Simulation summary

CdSe [Fm-3m] / HSE12s (remark: doubtful) / calculated VBM–CBM gap: 0.50 eV; vs experiment: CdSe (P63mc): band gap = 1.7 eV (300 K)
MoWB [P4/nbm], superlattice period 2 + 2 / WC / calculated VBM–CBM gap: 0.00 eV
NaCuMnTe₂ [P3m1] / DFT (LDA) (remark: doubtful: the gap is so narrow that the bands may be crossed or inverted) / calculated VBM–CBM gap: 0.13 eV
LaZr2Si [Cmcm] / r2SCAN+D3(BJ) / calculated VBM–CBM gap: 0.00 eV